Computed values

formula & space group & case & theory & remark & highest-frequency Γ mode without LO–TO splitting [cm^-1] \\
\hline
ordered Sn$_{0.125}$Si$_{0.875}$ & P-43m & uniaxially strained by +1.5% along [110] & DFT (LDA) & without LO-TO splitting & 489 \\